We ran r2SCAN meta-GGA on Cu2 O4 Ti1 (space group P-1) and found that its largest atomic moment is 0.62 μB, its magnetisation is 0.00 T and its lead of parallel spins over the best other order is -28 meV per magnetic atom. When Cr1 O6 Pt2 Ti1 (space group Pm) is calculated with r2SCAN+U, the largest atomic moment is 2.41 μB, the magnetisation is 0.00 T, the size of the spin polarisation at Fermi level is 39 % and the lead of parallel spins over the best other order is -27 meV per magnetic atom. We ran r2SCAN+rVV10 on Ti4Te5 (space group C2/c) and found that its largest atomic moment is 1.06 μB, its magnetisation is 0.00 T, its size of the spin polarisation at Fermi level is 75 % and its lead of parallel spins over the best other order is -20 meV per magnetic atom. We ran r2SCAN+U on Co1 O6 Pd2 Zr1 (space group C2/m) (remark: the magnetic order is undecided) and found that its largest atomic moment is 2.58 μB, its magnetisation is 0.00 T, its size of the spin polarisation at Fermi level is 0.00 % and its lead of parallel spins over the best other order is -3 meV per magnetic atom. When Ca1 Ru1 Sb2 Te6 (space group C2/m) is calculated with r2SCAN meta-GGA, the largest atomic moment is 0.58 μB, the magnetisation is 0.00 T, the size of the spin polarisation at Fermi level is 0.00 % and the lead of parallel spins over the best other order is -27 meV per magnetic atom. We ran r2SCAN+U on Co1 Ge1 Mn1 Ni3 O8 (space group R3m) and found that its largest atomic moment is 2.70 μB, its magnetisation is 0.00 T and its lead of parallel spins over the best other order is -40.1 meV per magnetic atom. When F7 N3 Ni2 O3 (space group Cm) is calculated with r2SCAN+rVV10, the largest atomic moment is 1.67 μB, the magnetisation is 0.00 T and the lead of parallel spins over the best other order is -88 meV per magnetic atom. When LiV4O6 (space group Ia-3) is calculated with r2SCAN meta-GGA (remark: the magnetic order is undecided), the largest atomic moment is 2.09 μB, the magnetisation is 0.00 T and the lead of parallel spins over the best other order is -17 meV per magnetic atom. We ran r2SCAN meta-GGA on Ca2 Cu5 N3 (space group P2_1/m) and found that its largest atomic moment is 0.28 μB, its magnetisation is 0.00 T and its size of the spin polarisation at Fermi level is 0.00 %. We ran HSE06 hybrid DFT on LaV3O6 (space group C2/m) and found that its largest atomic moment is 1.47 μB, its magnetisation is 0.00 T and its lead of parallel spins over the best other order is -72 meV per magnetic atom. We ran r2SCAN meta-GGA on Ba2 H3 Nd1 O6 Ti3 (space group P6_3/mmc) (remark: 4f moments left out) and found that its largest atomic moment is 0.50 μB, its magnetisation is 0.00 T, its size of the spin polarisation at Fermi level is 0.00 % and its lead of parallel spins over the best other order is -13 meV per magnetic atom. We ran r2SCAN+U on SrZnNiO3 (space group Cmcm) and found that its largest atomic moment is 1.67 μB, its magnetisation is 0.00 T and its lead of parallel spins over the best other order is -15 meV per magnetic atom. When Hf7VPd8InSn7 (space group F-43m) is calculated with r2SCAN meta-GGA, the largest atomic moment is 1.72 μB, the magnetisation is 0.00 T and the lead of parallel spins over the best other order is -47 meV per magnetic atom. In the lab, Cu1 O1 (monoclinic, C2/c) shows an ordered moment of 0.6 μB (for Cu). When Cu1 O1 (space group C2/c) is calculated with r2SCAN+U+rVV10, the largest atomic moment is 0.65 μB, the magnetisation is 0.00 T and the lead of parallel spins over the best other order is -70.4 meV per magnetic atom. We ran r2SCAN+U on Ba1 Ni2 O6 Si1 (space group Cm) (remark: the magnetic order is undecided) and found that its largest atomic moment is 1.68 μB and its magnetisation is 0.09 T. We ran r2SCAN+U on La1 N1 Ni2 O5 (space group P-1) and found that its largest atomic moment is 1.66 μB and its lead of parallel spins over the best other order is -104 meV per magnetic atom. When Al2 O4 V1 (space group Pmmn) is calculated with HSE06 hybrid DFT, the largest atomic moment is 2.11 μB, the magnetisation is 0.00 T and the lead of parallel spins over the best other order is -315 meV per magnetic atom. We ran r2SCAN+U on Mo1 Ni3 O6 (space group P-1) (remark: the magnetic order is undecided) and found that its largest atomic moment is 1.69 μB, its magnetisation is 0.00 T and its lead of parallel spins over the best other order is -64 meV per magnetic atom. We ran r2SCAN meta-GGA on Sr2LaSi (space group P21/c) (remark: the magnetic order is undecided) and found that its largest atomic moment is 0.17 μB, its magnetisation is 0.00 T, its size of the spin polarisation at Fermi level is 0.00 % and its lead of parallel spins over the best other order is -3 meV per magnetic atom. When Mg1 O3 Tc1 (space group R3c) is calculated with r2SCAN meta-GGA, the largest atomic moment is 1.59 μB, the magnetisation is 0.00 T and the lead of parallel spins over the best other order is -131 meV per magnetic atom. We ran r2SCAN+U+rVV10 on Cu2NbO4F (space group P21/c) and found that its largest atomic moment is 0.68 μB, its magnetisation is 0.00 T and its lead of parallel spins over the best other order is -20 meV per magnetic atom. When Ag1 Ga1 Mn2 Te4 (space group C2) is calculated with r2SCAN+rVV10, the largest atomic moment is 4.19 μB, the magnetisation is 0.00 T and the lead of parallel spins over the best other order is -356 meV per magnetic atom. When Ir2 Mg1 Mn4 Pt5 (space group P4/mmm) is calculated with r2SCAN meta-GGA, the largest atomic moment is 3.78 μB, the magnetisation is 0.00 T, the size of the spin polarisation at Fermi level is 0.00 % and the lead of parallel spins over the best other order is -201.2 meV per magnetic atom. When TlRuO3 (space group P-31c) is calculated with r2SCAN meta-GGA, the largest atomic moment is 1.35 μB, the magnetisation is 0.00 T and the lead of parallel spins over the best other order is -253 meV per magnetic atom.